compound  space group  method  result  experiment
Lu2MgZrS6  C2/m  r²SCAN  bulk modulus K 52 GPa  -
AlGeAsO6  Pmn2_1, No. 31  HSE  computed min. direct gap 3.31 eV; computed band gap including spin-orbit coupling 3.31 eV  -
chalcopyrite AgFeSe2  -  HSE  computed min. direct gap 1.81 eV; computed band gap including spin-orbit coupling 1.67 eV  band gap 0.23 eV (chalcopyrite)
Na5Bi6Te12  P-3m1, No. 164  r2SCAN+rVV10  mean atomic volume 33 A^3/atom  -